Computed values

## Si:Ga (Fd-3m, [Ga] = 2.3×10²⁰ cm⁻³, 0.463% of Si sites), non-SOC calculation, ordered array of neutral impurities, host at its undoped r2SCAN lattice constants
TASK on r2SCAN geometries results
remark: not checked against measurements
hole Fermi energy Ev − EF of the undoped host at equal hole density in the rigid-band approximation: 0.133 eV
N(EF) of the undoped host with rigid bands at the same hole concentration: 2.7e+21 per eV per cm³